DFT results

With SCAN+rVV10, we obtain for Ti3SnO8 (C222) an energy of mixing ΔE_mix (reference states: TiO2 and SnO2, both in space group I41/amd) of 21.39 meV per atom.